Computed values

RbYCdN2 [P222], -2.4% (100) biaxial strain by PET-OMAD-S (machine-learned potential) → energy relative to the unstrained cell 8.714 meV/atom, mean in-plane stress, positive in tension -2.522 GPa
ZrCuPb [P63/mmc], -1.2% biaxial strain in the (0001) plane by PET-OMAD-S (machine-learned potential) → energy relative to the unstrained cell 3.399 meV/atom, mean in-plane stress, positive in tension -2.432 GPa
SrPbTi2O6 [Pmm2], +3.6% uniaxial strain along [010], other dimensions held by DFT (PBE) → energy relative to the unstrained cell 8.553 meV/atom, uniaxial stress, positive in tension 5.565 GPa
Na2CO3 [C2/m], -2.4% biaxial strain in the (001) plane by MACE-MPA-0 (machine-learned potential) → energy relative to the unstrained cell 4.989 meV/atom, mean in-plane stress, positive in tension -2.764 GPa
hafnium(IV) nitride (Hf3N4) [I-43d], +0.8% (001) biaxial strain by DFT (PBEsol) → energy relative to the unstrained cell 0.304 meV/atom, mean in-plane stress, positive in tension 0.481 GPa
wurtzite indium nitride [P63mc], [0001] axis strained by +2.4%, remaining dimensions unchanged by PBEsol+D3(BJ) → energy relative to the unstrained cell 5.883 meV/atom, uniaxial stress, positive in tension 5.375 GPa
tungsten ditelluride (WTe2), 2D slab, -1.6% in-plane uniaxial strain perpendicular to the shortest lattice vector by DFT (PBEsol) → energy relative to the unstrained cell 3.037 meV/atom, uniaxial stress, positive in tension -1.649 N/m
cubic rhenium trioxide, +0.5% (110) biaxial strain by PET-OMat-S (machine-learned potential) → energy relative to the unstrained cell 0.880 meV/atom, mean in-plane stress, positive in tension 2.054 GPa
ordered Sn0.25Ge0.25Si0.5O2 [Imm2], +1% (010) biaxial strain by rigid-ion Morse (force field) → energy relative to the unstrained cell 3.622 meV/atom, mean in-plane stress, positive in tension 5.967 GPa
Al2PAs [R3m], +0.75% uniaxial strain along [11-20] by DFT (PBE) → energy relative to the unstrained cell 0.422 meV/atom, uniaxial stress, positive in tension 0.843 GPa
hcp silver, +1.5% (11-20) biaxial strain by DFT (PBEsol) (remark: doubtful) → energy relative to the unstrained cell 3.073 meV/atom
β-Si3N4 [P63/m], +2% uniaxial strain along [0001] by PET-OMat-S (machine-learned potential) → energy relative to the unstrained cell 5.992 meV/atom, uniaxial stress, positive in tension 8.905 GPa